Compound, Space group, Case, Method, Phonon frequency at which cumulative κ_lat reaches 50% of the total [cm⁻¹], Phonon frequency at which cumulative κ_lat reaches 90% of the total [cm⁻¹]
In4CdP4Se, R3m, at T = 600 K, r²SCAN+rVV10, 51, 91
TmRbO2, R-3m, at T = 600 K, r2SCAN, 84, 164
zinc-blende ZnPo, -, at T = 300 K, r²SCAN+rVV10, 27, 50
InScS3, Cmc2_1, at T = 600 K, r²SCAN+rVV10, 42, 107
CrNbO4 (chromium orthoniobate), C2/m, at T = 600 K, r²SCAN+U, 82, 298
ScCu3S3, R-3, at T = 300 K, r2SCAN, 46, 77
TiOBr (titanium(III) oxybromide), Pmmn, at T = 300 K, r²SCAN+U+rVV10, 79, 343
MoAlO4, Cmmm, at T = 600 K, r²SCAN+U, 130, 352